First-principles data

formula	symmetry	system	functional	remark	result
monoclinic SrTiGeO₅	#14	at a temperature of 300 K	r²SCAN	-	percentage ratio of third-order to harmonic forces under classical thermal sampling 15; percent of heat-carrying phonon scattering due to four-phonon processes 7; percentage of κ_lat carried by phonon coherences 17
trigonal Gd₂GeCl₂	#164	at a temperature of 600 K	r²SCAN+rVV10	-	median speed of heat-carrying phonons along the highest-κ direction 1.7 km/s; median relaxation time of heat-carrying phonons along the highest-κ direction 7.9 ps
cubic Fe₂TiSi	#225	-	r²SCAN	without LO-TO splitting	top zone-centre optical mode 354 cm⁻¹
orthorhombic K₃PS₄	#62	-	r²SCAN and r²SCAN+rVV10	-	highest polar LO phonon frequency 577 cm⁻¹